Computed values

Task: estimate the r2SCAN result for Fe2Co4NiBe [P4/mmm].
Answer: theoretical density 8.12 g/cm^3, formation energy with respect to competing phases 133 meV/atom, crystal binding energy relative to isolated atoms 4.68 eV per atom and DOS at EF 0.58 per eV per atom

Task: estimate the r2SCAN+rVV10 result for Co2ZrSe3 [P21/m, No. 11].
Answer: maximum local magnetic moment 2.02 μ_B, magnetization 0.21 T and absolute value of the spin polarization at EF 17 %